First-principles data

r²SCAN run on SrPbCdO2Cl2 (Cm) (remark: without LO-TO splitting) finished: highest phonon wavenumber at q = 0 (without LO–TO splitting) = 533 cm^-1
r²SCAN run on Mg3ZrIr4 (P4/mmm) finished: electron-phonon resistivity at 300 K = 4.5 micro-ohm cm
optPBE-vdW run on SrCuO2 (Cmcm), -1% biaxial strain in the (010) plane finished: E_strain = 1.564 meV atom⁻¹, average in-plane stress (tensile positive) = -1.437 GPa
MS2 run on Ta2Ru3Al (P4/mmm) finished: volume per atom = 14.7 Å³ per atom
HSE run on Ta₂VIr₃Rh₃Zn₃ (Imm2) finished: DOS within ~0.4 eV of EF = 0.271 states/eV per atom, ΔE_mix vs. I4̄m2 TaIrRhZn and I4̄m2 VIrRhZn = 0.143 meV atom⁻¹
HSE run on La₂PtAg (P4/mmm), cell parameters taken from Y₂PtAg finished: calculated band gap = 0.00 eV
r²SCAN run on AgCuHgSiTe₄ (I4̄) finished: formation energy from the elements = -0.14 eV/atom
GGA-PBEsol run on RaBe2AsP (Cmcm) finished: formation energy from the elements = -0.64 eV/atom
GGA-PBEsol run on VWRhPt (Pmmm), [100], [001] shear strain component = +4.5% finished: wavenumber of the lowest-lying optical phonon at the Brillouin zone centre (negative if imaginary) = 105.2 cm^-1
rev-vdW-DF2 run on NbVMo (P3m1) finished: volume per atom = 15.7 Å³ per atom
r²SCAN run on RuCu8 (I4/mmm) finished: wavenumber of the lowest-lying optical phonon at the Brillouin zone centre (negative if imaginary) = 141.6 cm^-1
PET-OMat-S (machine-learned potential) run on monoclinic hafnium(IV) oxide, -2% (010) biaxial strain finished: E_strain = 7.320 meV atom⁻¹, average in-plane stress (tensile positive) = -5.027 GPa